Calculated properties

Task: estimate the r²SCAN+rVV10 result for the reaction C6H6O3P* + H* → PhPO3H2 at a full inhibitor layer of phenylphosphonic acid (bound by PhPO3H2 + OH* → PC6H6O3* + H2O; 3.4 per nm²) on amorphous SiO₂ surface with an OH density of 4.1 nm⁻² (supercell area of 1.45 nm²) (remark: one patch of a glass that a learned potential made; the saddle may be that of another motion; the slab has a lower form).
Answer: Bader charge on the reacting Si atom in the transition state 3.31 e and Bader charge on the reacting H atom in the transition state 0.62 e